MS1 predicts that YbOCl (R-3m) (-3% uniaxial strain along [11-20], other dimensions held) (remark: 4f levels left out) has a computed min. direct gap of 5.678 eV.
HISS+SOC gives In2NaI3 (Immm) a computed min. direct gap of 2.550 eV.